Simulation summary

LDA on r2SCAN+rVV10 geometries run on Al in place of Hf paired with a vacancy of O at the 180° domain wall on (100) in polar orthorhombic (Pca21) Hf0.5Zr0.5O2, with the tetragonal pattern reversed and the polar layers in register, cations ordered in planes that alternate along c, charge +1, defect at (0, 0, 0) and (0.25, -0.25, -0.25) of the non-polar parent's cell, 3-fold O site, one defect per 51 Å² of wall (remark: not checked against measurements; the defect partly reverses its neighbours; the defect changes its form as the wall passes; uncorrected for its images' field, which can attract the wall) finished: absolute energy difference between the two domains = 0.471 eV